DFT results

crystal	theory	remark	single-path rate of place exchange between adatom and surface atom at 100 °C [s⁻¹]	single-path rate of place exchange between adatom and surface atom at 250 °C [s⁻¹]	single-path rate of place exchange between adatom and surface atom at 400 °C [s⁻¹]
Mn/Au(100) (single adatom)	transition-state theory on RPBE with r²SCAN+rVV10's prefactor	the same calculation in r2SCAN+rVV10 missed its lab check on barriers; the prefactor is assumed, and may be tenfold off; only a scale, as the barrier is under 3 kT	2.7e+11	5.9e+11	9.2e+11